* GaSb, tellurium dopant on an antimony site (TeSb), charge +1: DFT-r2SCAN (remark: such values missed their lab check, which had only other elements; one k-point can split like atoms by about 0.3 eV) initial-state Ga 2p BE shift vs. the perfect crystal (avg. of 4 atoms, 2.8 Å from defect center) 0.52 eV, initial-state Sb 3d BE shift vs. the perfect crystal (avg. of 9 atoms, 4.3 Å from defect center) 0.22 eV, initial-state Sb 3d BE shift vs. the perfect crystal (avg. of 2 atoms, 4.4 Å from defect center) 0.22 eV
* aqueous cleavage of the Si-C bond of SiF₃-CH₂SiH₃ (a cluster model of SiC or SiCO) by two HF molecules, 3 further explicit waters, etchant at 1 mol/L, its parts already together, associative path: ωB97M-V/SMD//B3LYP-D4 (remark: this method missed its lab check) activation free energy at 25 °C (largest rise from the reactants or any earlier minimum) 139.9 kJ/mol, log10 of the pseudo-first-order Eyring rate constant per bond in s⁻¹ at 25 °C and 1 mol/L preassociated etchant -11.7
* homogeneous gas reaction in which Pt(CH₃)₂ oxidatively adds H₂S to afford PtH(CH₃)₂(SH): transition-state theory with Eckart tunneling on ωB97M-V//ωB97X-D3(BJ) (remark: this method missed its lab check on rates; overstated, as the saddle lies below the reactants; may be far slower at low pressure) decadic logarithm of the reaction rate constant in cm³ per molecule per second at 100 °C in the high-pressure limit -9.5, decadic logarithm of the reaction rate constant in cm³ per molecule per second at 200 °C in the high-pressure limit -10.0, decadic logarithm of the reaction rate constant in cm³ per molecule per second at 300 °C in the high-pressure limit -10.5, decadic logarithm of the reaction rate constant in cm³ per molecule per second at 400 °C in the high-pressure limit -10.8
* amorphous Ga-Zn oxide (Ga:Zn = 1:5), Zn atom (bonded to 3 O; to 4 O without the defect; 2.55 Å from the defect) at an O vacancy (charge +2; the missing O was bonded to 4 Zn; nearest metals Zn at 2.1 Å, Zn at 2.6 Å, Zn at 2.7 Å, Zn at 2.8 Å and Zn at 3.4 Å): DFT-r2SCAN (remark: not checked against measurements; a learned potential made the glass; without the cell's charged background, about 0.2 eV higher per unit of positive charge; with the core hole its sign may differ) initial-state chemical shift of the Zn 1s binding energy from its mean in the defect-free film 0.72 eV, initial-state Zn 1s core-level binding energy shift relative to the same atom in the defect-free structure 0.79 eV
* bixbyite In₂O₃, nitrogen-nitrogen pair (NO–NO), charge +2, spin 1, about C2 symmetry, nucleus: In with 5 O at 2.11 to 2.20 Å and 1 N at 2.47 Å, 2.47 Å from the atom with the most spin, mean of 2 alike: r2SCAN on HSE06 geometries ¹¹⁵In nuclear quadrupole coupling constant 232 MHz, N↑ − N↓ in the atom's Voronoi cell 0.028 electrons
* amorphous HfO₂ film on a monolayer of MoS₂, Hf atom (bonded to 5 O at 1.94 to 2.55 Å and 1 S at 2.92 Å; 2.0 Å from the defect's centre; 1.4 Å into the amorphous HfO2 from the interface) at an O dangling bond (backed by two Hf) (charge -1; 1.2 Å into the amorphous HfO2 from the interface) in a stack: PBEsol ΔSCF on HSE06+D3(BJ) geometries (remark: atoms' shifts narrowly missed their lab check; one small model of the interface; the frozen core made Hf's shifts 21% too large in test molecules) XPS binding-energy shift of Hf 4f from the same atom's defect-free value -0.63 eV, Hf 4f chemical shift due to initial-state effects, relative to the same atom in the defect-free system -0.62 eV, final-state component of the Hf 4f CLS vs. the same atom in the defect-free cell -0.01 eV
* gaseous styrene: binary-encounter-Bethe (BEB) theory on G0W0 levels//ωB97X-D3(BJ) (remark: not checked against measurements) electron energy at the peak of the ionisation cross section 72 eV
* a 6-atom Sn cluster on bare RuO2(110), unreacted with the surface: RPBE (remark: the same calculation in r2SCAN+rVV10 missed its lab check; a larger cell may hold a lower, longer shape; the slab's magnetism may be an artefact; the flat form isn't level) E_upright/heaped − E_flat 0.71 eV
* fluorine substituting for oxygen in amorphous InGaZnO₄ generated with a cooling rate of 270 K/ps, at an O site originally bonded to Ga at 1.88 Å, In at 2.08 Å, Zn at 2.28 Å, In at 2.36 Å: HSE06 (relaxed in HSE06) (remark: a learned potential made the glass; not checked against measurements; one site in one model; includes a lasting rearrangement of the glass) Fermi level, counted upwards from the conduction band minimum, at which the ion takes two electrons and parts into a neutral O vacancy and a distant ion (charge +1) 0.23 eV
* bare β-Ga2O3(010), surface Ga atom (bonded to 3 O, and to Cl of the adsorbate; 0.1 Å above the adsorbate-free surface's top heavy atom; Ga-O 1.77 to 1.91 Å, Ga-adsorbate Cl 2.31 Å; one of 2 alike) beside reacted HfCl4 (split into Cl3Hf (on Ga and O) and Cl (on Ga)), coverage 0.73 per nm²: r2SCAN on r2SCAN+rVV10 geometries (remark: the surface is metastable, as it has a lower form; other products may be lower) Ga Bader charge (ground state) 1.84 e, Ga Bader charge (core-hole state, incl. hole charge) 2.19 e
* Ru substituting for Se in free-standing monolayer 2H-MoSe₂: DFT-HSE06 (remark: such values missed their lab check) ε(0/+1) − E_v 0.39 eV, E_c − ε(0/+1) 1.59 eV, (+1/0) transition level referenced to vacuum -5.33 eV
* Σ35 (513)[11-2] symmetric tilt grain boundary in fcc Cu, pulled along its normal at 0 K with the lateral lattice held, 40-site bicrystal 4.4 Å across at its narrowest with boundaries 12 Å apart, 450 eV cutoff: DFT-PBEsol (remark: not checked against measurements; a rearranged structure's, as its atoms slid first; usually a few % past an instability) theoretical tensile strength from the maximum of the normal stress–strain curve 19.8 GPa
* a-In–Ga–Zn–O with cation ratio In:Ga:Zn = 1:3:6, O atom (neighbours Zn at 1.92 Å (which has 3 O), Zn at 1.96 Å (4 O), Zn at 2.03 Å (3 O), In at 2.35 Å (5 O); 2.66 Å from the defect) at an O vacancy (charge 0; the missing O was bonded to 1 Ga and 3 Zn; nearest metals Zn at 1.4 Å, Ga at 1.6 Å, Zn at 2.4 Å, Zn at 2.6 Å and Zn at 3.3 Å): LAK on r2SCAN geometries (remark: such values missed their lab check; a learned potential made the glass; includes a lasting rearrangement of the glass) ¹⁷O quadrupole coupling constant (C_Q) -3.83 MHz, EFG tensor asymmetry 0.17
* diamond cubic Si in Fd-3m, Bi on Si's site next to Te on Si's site, charge 0, spin 1/2, about C3v symmetry, nucleus: Te with 3 Si at 2.57 to 2.58 Å and 1 Bi at 3.21 Å, part of the defect, 2.57 Å from the atom with the most spin: r2SCAN on HSE06 geometries (remark: probably depends on the cell's size; the isotropic part lacks core polarization; in a test radical the isotropic part was over 25% off the all-electron value) A_iso(¹²⁵Te) -1868 MHz, anisotropic ¹²⁵Te hyperfine constant b (A∥ = a + 2b) -55.8 MHz
* m-HfO₂, barium-fluorine pair (BaHf–FO), on the O site with 3 Hf neighbours at a mean 2.08 Å, net spin 1 μB at charge 0 and 0 μB at charge -1: DD-r2SCAN (remark: one charge is never the lowest (negative U); the host also self-traps holes; such barriers missed their lab check, and real ones can be far lower) non-radiative hole-capture barrier by Marcus theory, starting from charge state -1 0.02 eV
* α-Al₂O₃, carbon-magnesium pair (CAl–MgAl), charge -1, spin 1/2, about C1 symmetry, nucleus: Al with 6 O at 1.82 to 2.12 Å, 3.18 Å from the atom with the most spin: r2SCAN on HSE06 geometries (remark: the isotropic part lacks core polarization) a_iso(²⁷Al) 23.0 MHz, ²⁷Al anisotropic hyperfine constant b (A∥ = a + 2b) 1.95 MHz
* amorphous In-Zn-O with In:Zn = 2:1, O atom (bonded to 3 In and 1 Zn; 3.99 Å from the defect) at interstitial H (charge +1; as a hydroxyl; nearest metals Zn at 2.4 Å, In at 2.6 Å, In at 2.7 Å, In at 2.7 Å and Zn at 3.0 Å): LAK on r2SCAN geometries (remark: such values missed their lab check; a learned potential made the glass; includes a lasting rearrangement of the glass) ¹⁷O quadrupole coupling constant (C_Q) -3.05 MHz
* GaAs, tantalum dopant on a gallium site (TaGa), in its lowest form at each charge: DD-r2SCAN relaxation volume of the defect with charge 0 8.1 Å³, rate of change of formation energy with (001) in-plane biaxial tensile strain at charge 0 -43 meV/%, slope of defect formation energy vs. axial tensile strain, uniaxial stress in the [110] direction, q = 0 -21 meV/%
* Si diffusion along the coincidence interface of Ru(0001) with Ti-terminated TiN(111), matched at 16:13 surface cells, rotated by 13.9°, TiN strained by 0.3% and 0.3%: RPBE (remark: the same calculation in r2SCAN missed its lab check; an idealized interface) segregation energy relative to the most stable site in bulk Ru (negative = favourable) -0.59 eV
* reaction Rh(hfac)(CO)2* + O* → Rh(CF3C(O)CC(CF3)O)(CO)2* + OH* on Rh(111) precovered with 7.6 O per nm², 1.57 nm² cell, hfac: hexafluoroacetylacetonate: r2SCAN+rVV10//rev-vdW-DF2 (remark: the same calculation in rev-vdW-DF2 missed its lab check on clean surfaces' barriers; the layer has a lower arrangement that the search missed; the barrier may be too high, as the path starts above the reactants' lowest state; the layer rearranges into a higher form than its reference, and a lower one may exist; the search may have missed a lower arrangement of the layer; the slab's lower magnetic state isn't used; the clean surface's cell may differ in width) transition-state destabilisation relative to the clean surface, both energies referenced to the gas (positive = less stable) 3.02 eV
* Y₂O₃(111) (bixbyite, hydroxylated, bridging OH: 3.1 nm⁻²), surface O atom (bonded to H and 3 Y; 0.6 Å below the adsorbate-free surface's top heavy atom) beside reacted hexafluoroacetylacetone (enol) (split into C5HF6O2 (on Y) and H (on O)), coverage 0.52 per nm²: PBEsol ΔSCF on r2SCAN+rVV10 geometries (remark: its lab check passed, but had no case like this; other products may be lower) binding energy E_b of the oxygen 1s level with respect to the vacuum level of the surface without adsorbates (calibrated to one measured line) 535.64 eV, O 1s BE shift from the substrate signal 2.49 eV
* gaseous TiH3, name: titanium trihydride: binary-encounter-Bethe (BEB) theory on G0W0 levels//ωB97X-D3(BJ) (remark: not checked against measurements) maximum total electron ionization cross section σ_max 5.64 Å², electron energy at the peak of the ionisation cross section 66 eV
* reaction SiH3CH3* → SiH2CH3* + H* on Si-terminated PtSi(011) (axes b < a < c) precovered with 3.8 CH3 per nm², 1.58 nm² cell: RPBE//rev-vdW-DF2 reverse barrier height, E_b,rev, from products at infinite separation on the surface 1.89 eV, transition-state energy referenced to the vapor-phase reactant 0.99 eV
* insertion reaction CoCl₂ + SiF₂ → Co(SiClF₂)Cl in the gas phase: transition-state theory with Eckart tunneling on PW6B95-D3(BJ)//ωB97X-D3(BJ) (remark: the same calculation in ωB97M-V missed its lab check on rates; in ωB97M-V at 300 °C it's limited by collisions, so only an upper bound; overstated, as the saddle lies below the reactants; may be far slower at low pressure) decadic logarithm of the reaction rate constant in cm³ per molecule per second at 100 °C in the high-pressure limit -9.5, decadic logarithm of the reaction rate constant in cm³ per molecule per second at 200 °C in the high-pressure limit -9.4, decadic logarithm of the reaction rate constant in cm³ per molecule per second at 300 °C in the high-pressure limit -9.4, decadic logarithm of the reaction rate constant in cm³ per molecule per second at 400 °C in the high-pressure limit -9.4